DFT results

La3Ga2Ge4(001) (space group C2/m), 8.5 Å film
functional: DFT (r2SCAN)
mean distance to the nearest neighbour: 2.725 Å
distance between the film's outermost nuclei: 6.221 Å
shortest distance between two atoms: 2.510 Å

Pd3NiSe6 (space group R3), neutral Se vacancy (site 1 of 2), 30-atom cell
functional: HSE12s
density of states within about 0.4 eV of the Fermi level: 0.394 states/eV per atom

LiBaBi(11-20) (space group P63/mmc), 7.5 Å film
functional: DFT (PBEsol)
surface energy: 0.70 J/m2

Ti3Ta3Ge4 (space group C2), neutral Ti vacancy (site 1 of 2), 30-atom cell, from the pure elements
functional: hybrid DFT (HSE06)
remark: doubtful: it includes the strain energy of another functional's geometry
defect formation energy: 3.39 eV

ordered TiCrAl3.5Ga2.5 (space group I-42m)
functional: TM
net moment: 0.25 μB/atom

GaAl2B2P3N2 (space group Imm2)
functional: TM
remark: doubtful: it includes the strain energy of another functional's geometry
energy of mixing from GaAl2B2N5 and GaAl2B2P5 in the Imm2 structure: 392.2 meV/atom

SrMgS2O8 (space group R-3)
functional: DFT (r2SCAN)
calculated widest gap near the Fermi level: 7.074 eV
calculated gap between filled and empty levels: 7.074 eV

ScHfN(11-20) (space group P3m1), 4.8 Å film
functional: hybrid DFT (HSE06)
calculated band gap: 0.00 eV

Sc4BiSe2 (space group P21/m)
functional: HISS
density of states within about 0.4 eV of the Fermi level: 0.435 states/eV per atom

AuCoS2 (space group P2/c), neutral Au-on-S antisite, 32-atom cell
functional: DFT (r2SCAN)
mean outward shift of the defect site's first shell of neighbours: 0.095 Å
largest shift of a host atom: 1.116 Å

CsHg2TlTe4 (space group I222)
functional: DFT (r2SCAN)
onset of strong absorption (10 per μm): 1.753 eV
reflectance at 589 nm: 28.74 %
refractive index at 589 nm: 2.920
refractive index at 193 nm: 1.405
extinction coefficient at 193 nm: 1.678

ordered Ta0.5Nb0.5Mo3 (space group P4/mmm), neutral Ta-on-Nb antisite, 32-atom cell
functional: mBEEF
density of states within about 0.4 eV of the Fermi level: 0.513 states/eV per atom

YPtP (space group P-6m2)
functional: DFT (r2SCAN)
lattice constant a: 4.100 Å
lattice constant c: 3.922 Å

Sr2Mg6Zn3 (space group P-62m), (10-10) surface, 7.4 Å film
functional: r2SCAN+D3(BJ)-ATM
density of states within about 0.2 eV of the Fermi level: 0.786 states/eV per atom

Pt3SeS5 (space group Cm), two-dimensional structure, 2 layers
functional: r2SCAN+D3(BJ)
cleavage energy: 0.46 J/m2

Ba2CuSi2O7 (space group P-421m)
functional: DFT-LDA
largest spin moment on one atom: 0.103 μB

Sr2IrGa2 (space group C2/m)
functional: DFT (r2SCAN)
density of states within about 0.4 eV of the Fermi level: 0.629 states/eV per atom

CrMnSe4 (space group P2/m)
functional: optB86b-vdW
net moment: 0.87 μB/atom

WMo2Ru5 (space group Fmm2), neutral Ru-on-Mo antisite, 32-atom cell, from the pure elements
functional: DFT (PBEsol)
defect formation energy: -0.14 eV

SrCuGa2Al (space group I-4m2), Cd atom occupying a Ga lattice site, 1 in 10
functional: hybrid DFT (HSE06)
density of states within about 0.4 eV of the Fermi level: 0.300 states/eV per atom

Ni4Zn3Ge(100) (space group I4/mmm), 9.6 Å film
functional: HISS
work function: 4.68 eV

MgRuNiAl (space group F-43m)
functional: DFT (PBEsol)
density of states within about 0.4 eV of the Fermi level: 0.457 states/eV per atom

Ni3Sn (space group P63/mmc)
functional: vdW-DF3-opt2
density of states within about 0.2 eV of the Fermi level: 0.579 states/eV per atom

Ga8P7As (space group Cm), neutral P vacancy (site 7 of 7), 32-atom cell, from the pure elements
functional: DFT (r2SCAN)
defect formation energy: 3.79 eV

Hf3PdNi2Al3(10-10) (space group P-62m), 18.0 Å film
functional: r2SCAN+rVV10
density of states within about 0.2 eV of the Fermi level: 0.466 states/eV per atom

pilsenite (Bi4Te3) (space group R-3m)
functional: HISS
calculated gap between filled and empty levels: 0.000 eV

MgNi3F8 (space group R-3m)
functional: hybrid DFT (HSE06)
net moment: 0.50 μB/atom

AgBC4N4 (silver tetracyanoborate) (space group P-43m)
functional: SCAN+rVV10
volume: 18.5 Å³/atom

TaCuGe(001) (space group Pnma), 11.1 Å film
functional: hybrid DFT (HSE06)
work function: 4.29 eV

Cr5Mn, (100) film, about 13 Å thick ({100} on the underlying cubic axes)
functional: DFT-LDA
remark: doubtful: the run may have ended in a false, metastable or unconverged electronic or spin state
work function: 3.56 eV

PdGeS2Te (space group C2/m)
functional: mBEEF
mean electron mass: 0.67 m_e

Fe6GaGe (space group Fm-3m)
functional: vdW-DF-cx
energy of formation: -0.14 eV/atom